First-principles data

Formula & Symmetry & Case & Functional & Remark & ⁹¹Zr anisotropic hyperfine coupling constant b (A∥ = a + 2b) [MHz] \\
\hline
monoclinic ZrO$_{2}$ & - & zirconium-site gallium paired with a missing oxygen atom, charge +2, spin 1/2, on the O site with 3 Zr at a mean 2.09 Å, about C1 symmetry, nucleus: Zr with 7 O at 2.04 to 2.28 Å, 4.7 Å from the atom with the most spin & r2SCAN on HSE06 geometries & the isotropic part lacks core polarization; in a test radical the isotropic part was over 25% off the all-electron value & -1.65 \\
HfZrO$_{4}$ & Pc & zirconium-site lanthanum paired with hafnium-site tantalum, polar orthorhombic phase, Hf and Zr in alternate (001) planes, charge -1, spin 1/2, about C1 symmetry, nucleus: Zr with 7 O at 2.04 to 2.26 Å, 3.45 Å from the atom with the most spin & PBEsol on HSE06 geometries & hardly checked against measurements for such a metal; the isotropic part lacks core polarization & -0.64 \\